DFT results

[LAK on r2SCAN geometries] β-Ga2O3 (C2/m) with substitutional Ta_Ga at a concentration of 3.2×10²¹ cm⁻³ (8.33% of Ga sites), periodic array of neutral dopants, site beside 6 O, at the undoped r2SCAN lattice, site symmetry m, no spin-orbit coupling (remark: not checked against measurements; dopant states pin the Fermi level, so the carrier count is an estimate): band center of the lowest majority-spin Ta d-derived CB state above the valence-band maximum = 3.75 eV, bottom of the lowest Ta d level in the majority-spin channel of the conduction band, relative to the valence band maximum = 3.44 eV, top of the lowest majority-spin Ta d level in the conduction band above the valence band edge = 3.93 eV, lowest majority-spin Ta d-level occupancy in the CB = 100 %, Ta contribution to the lowest Ta d level in the conduction band, majority-spin channel = 76 %
[LAK on r2SCAN geometries] heavily Ta-doped α-Ga2O3 (R-3c), [Ta] = 6.5×10²⁰ cm⁻³ (1.56% of Ga sites), periodic array of neutral dopants, at the undoped r2SCAN lattice, site symmetry 1, no spin-orbit coupling (remark: not checked against measurements; another form is close in energy, and other methods may prefer it): band center of the lowest majority-spin Ta d-derived CB state above the valence-band maximum = 3.98 eV, bottom of the lowest Ta d level in the majority-spin channel of the conduction band, relative to the valence band maximum = 3.98 eV, top of the lowest majority-spin Ta d level in the conduction band above the valence band edge = 3.98 eV, lowest majority-spin Ta d-level occupancy in the CB = 100 %, Ta contribution to the lowest Ta d level in the conduction band, majority-spin channel = 77 %